Computed values

Formula & Space group & System & Theory & Result \\
\hline
La$_{7}$Pt$_{2}$Te$_{2}$ & Imm2 & $\mathrm{Sr_{La}}$ (3-fold site), 1 in 21 & PBEsol & electronic DOS in a window of about ±0.4 eV centered on the Fermi energy 1.080 states/eV per atom \\
FeCuPd8Pt & Cm & - & AM05 & electronic DOS in a window of about ±0.4 eV centered on the Fermi energy 1.136 states/eV per atom; spin polarisation of the electronic states near the Fermi level -12.25 %; highest spin moment of any atom 3.275 μ_B \\